Within PET-MAD-S 1.6 (machine-learned potential), In₂GaTe₃ (space group P-3m1, no. 164) is found to have a Hill shear modulus of 19.05 GPa, a Hill-averaged Young's modulus of 49.16 GPa, an elastic stiffness c11 of 62.90 GPa, an elastic stiffness c12 of 23.82 GPa, an elastic stiffness c13 of 29.21 GPa and an elastic stiffness c33 of 61.28 GPa.
RuCo₄Al₅ (space group P4/mmm, no. 123) was studied in MACE-MPA-0 (machine-learned potential), where its Hill shear modulus equals 113.6 GPa, its Hill-averaged Young's modulus equals 283.3 GPa, its elastic stiffness c11 equals 303.0 GPa, its elastic stiffness c12 equals 127.6 GPa, its elastic stiffness c13 equals 124.6 GPa and its elastic stiffness c33 equals 319.4 GPa.
Within PET-OMat-S (machine-learned potential), ScAlPAs (space group Cm, no. 8) is found to have a Hill shear modulus of 15.11 GPa, a Hill-averaged Young's modulus of 42.00 GPa, a ν_VRH of 0.390, an isotropic aggregate VP of 5.291 km s⁻¹, a transverse sound velocity vt of the polycrystalline aggregate of 2.250 km s⁻¹ and a ΘD (elastic) of 259.9 K.
In₃Ga₂As₂Bi₃ (space group R3m, no. 160) was studied in PET-MAD-S 1.6+D3(BJ) (machine-learned potential), where its Hill shear modulus equals 23.56 GPa, its Hill-averaged Young's modulus equals 60.41 GPa, its elastic stiffness c11 equals 80.92 GPa, its elastic stiffness c12 equals 30.40 GPa, its elastic stiffness c13 equals 25.85 GPa and its elastic stiffness c33 equals 90.34 GPa.